First-principles data

Within r²SCAN, NiScS2 (P3m1) is found to have a magnitude of the Sc quadrupole coupling constant of 1.42 MHz and a position of the highest-frequency peak in the scandium NQR spectrum of 0.304 MHz.
Within r²SCAN, LaNi2Sn2 (I4/mmm) is found to have a magnitude of the Ni quadrupole coupling constant of 0.629 MHz, a position of the highest-frequency peak in the nickel NQR spectrum of 0.314 MHz, an electric field gradient V_zz at Sn of 13.6 ×10²¹ V/m² and a quadrupole asymmetry parameter for tin of 0.00.
Within r²SCAN, Tl2PbCr2O8 (R-3m) is found to have a magnitude of the Cr quadrupole coupling constant of 3.08 MHz and a position of the highest-frequency peak in the chromium NQR spectrum of 1.54 MHz.
Within r²SCAN+U, InAlCrF6 (C2) is found to have a magnitude of the Al quadrupole coupling constant of 2.12 MHz, a position of the highest-frequency peak in the aluminum NQR spectrum of 0.621 MHz, an electric field gradient V_zz at Cr of -6.90 ×10²¹ V/m², a quadrupole asymmetry parameter for chromium of 0.48, a magnitude of the Cr quadrupole coupling constant of 25.0 MHz and a position of the highest-frequency peak in the chromium NQR spectrum of 13.0 MHz.
Within r²SCAN, MgCuAg2 (I-4m2) is found to have a magnitude of the Cu quadrupole coupling constant of 5.24 MHz and a position of the highest-frequency peak in the copper NQR spectrum of 2.62 MHz.
Within r²SCAN, LaHfNi2Al4 (Amm2) is found to have a magnitude of the Hf quadrupole coupling constant of 1776 MHz and a position of the highest-frequency peak in the hafnium NQR spectrum of 375 MHz.
ZnIrSbO6 (P42nm) was studied in r²SCAN, where its magnitude of the Sb quadrupole coupling constant equals 105 MHz and its position of the highest-frequency peak in the antimony NQR spectrum equals 30.6 MHz.
K8BaSe6 (I-42m) was studied in r²SCAN+rVV10, where its magnitude of the Ba quadrupole coupling constant equals 62.9 MHz and its position of the highest-frequency peak in the barium NQR spectrum equals 31.5 MHz.
Within r²SCAN, Ca2Pd4GeSb3 (P-4m2) is found to have a magnitude of the Ge quadrupole coupling constant of 41.7 MHz and a position of the highest-frequency peak in the germanium NQR spectrum of 6.95 MHz.
Within r²SCAN, NiAsTe (P21/c) is found to have a magnitude of the As quadrupole coupling constant of 131 MHz, a position of the highest-frequency peak in the arsenic NQR spectrum of 66.0 MHz, an electric field gradient V_zz at Te of -15.5 ×10²¹ V/m² and a quadrupole asymmetry parameter for tellurium of 0.86.
Within r²SCAN, Ti6GaSb2 (P-62m) is found to have a magnitude of the Sb quadrupole coupling constant of 71.4 MHz and a position of the highest-frequency peak in the antimony NQR spectrum of 21.4 MHz.
C6H10O2S (Pnma) was studied in r²SCAN+rVV10, where its magnitude of the S quadrupole coupling constant equals 2.23 MHz and its position of the highest-frequency peak in the sulfur NQR spectrum equals 1.26 MHz.